First-principles data

HSE06 run on interstitial H near the interface of SiO2 on Si0.5Ge0.5(001) strained to Si, 5.4 Å into the amorphous SiO2 from interface 1, bonded to 1 O at charge +1, bonded to 1 Si at charge -1 (remark: one site in one model; this method missed its lab check) finished: isotropic H-1 hyperfine coupling of the atom with the most spin (charge state 0) = 1455.5 MHz